Al3Li3Se4SiTe4 (space group P2) | r2SCAN+rVV10 | mass density: 3.95 g/cm3 | energy above the lowest-energy combination of other phases: 32 meV atom⁻¹ | crystal binding energy relative to isolated atoms: 3.65 eV/atom
ClHgS (space group P-3m1) | r2SCAN+rVV10 | mass density: 5.19 g/cm3 | energy above the lowest-energy combination of other phases: 322 meV atom⁻¹ | crystal binding energy relative to isolated atoms: 1.93 eV/atom
WAl3 (space group C2) | r²SCAN | mass density: 7.18 g/cm3 | energy above the lowest-energy combination of other phases: 109 meV atom⁻¹ | crystal binding energy relative to isolated atoms: 4.78 eV/atom | total density of states (TDOS) at EF: 0.24 per eV per atom
Al3CoNb2 (space group Pmna) | r²SCAN | mass density: 6.08 g/cm3 | energy above the lowest-energy combination of other phases: -26 meV atom⁻¹ | crystal binding energy relative to isolated atoms: 5.21 eV/atom | total density of states (TDOS) at EF: 0.46 per eV per atom
NaGaTe2 (space group I-42d) | r2SCAN+rVV10 | mass density: 4.39 g/cm3 | energy above the lowest-energy combination of other phases: 19 meV atom⁻¹ | crystal binding energy relative to isolated atoms: 2.98 eV/atom
Se3Te (space group P3121) | r2SCAN+rVV10 | mass density: 5.26 g/cm3 | energy above the lowest-energy combination of other phases: 33 meV atom⁻¹ | crystal binding energy relative to isolated atoms: 2.63 eV/atom
CoGa3Mo2 (space group P4132) | LDA | mass density: 9.71 g/cm3 | energy above the lowest-energy combination of other phases: 80 meV atom⁻¹ | total density of states (TDOS) at EF: 0.57 per eV per atom
O8P2V3 (space group Cmc21) | r2SCAN+U | mass density: 3.76 g/cm3 | energy above the lowest-energy combination of other phases: 55 meV atom⁻¹
KLa3Te4 (space group P63/mmc) | r2SCAN+rVV10 | mass density: 5.57 g/cm3 | energy above the lowest-energy combination of other phases: 11 meV atom⁻¹ | crystal binding energy relative to isolated atoms: 4.74 eV/atom | total density of states (TDOS) at EF: 0.45 per eV per atom
Al9Ba2 (space group Cmcm) | revTPSS | mass density: 3.48 g/cm3 | total density of states (TDOS) at EF: 0.33 per eV per atom
TbNi2Ge2 (space group I4/mmm) | r²SCAN | mass density: 8.80 g/cm3 | energy above the lowest-energy combination of other phases: -44 meV atom⁻¹ | total density of states (TDOS) at EF: 0.61 per eV per atom
Cu2InGaPb4 (space group Ima2) | r²SCAN | mass density: 10.02 g/cm3 | energy above the lowest-energy combination of other phases: 113 meV atom⁻¹ | crystal binding energy relative to isolated atoms: 2.98 eV/atom | total density of states (TDOS) at EF: 0.44 per eV per atom